Simulation summary

At the DFT-r2SCAN level, Pr₃ZrSb₅ [No. 193] shows a width of the hyperbolic range of photon energy of 0.00 eV, a chroma C* of 3, a lightness L* of 77.4, a redness a* of 0.00, a yellowness b* of 3 and a least plasma energy over polarisations of 2.04 eV.